At the r2SCAN ΔSCF on r2SCAN+rVV10 geometries level, an O atom (bonded to H and C) of intact adsorbed HCOOH on clean p(2×2)-reconstructed Si0.5Ge0.5(100) surface with asymmetric dimers (coverage 0.82 per nm²) (remark: not checked against measurements; one random arrangement of the alloy; less sure, as electrons probably drifted into a level that the hole pulls down) shows an O 1s BE shift (ref. O bound to H and C in HCOOH gas) of -1.87 eV and a screening part of the O 1s BE shift vs. the O with H and C neighbors in gaseous HCOOH of -3.43 eV.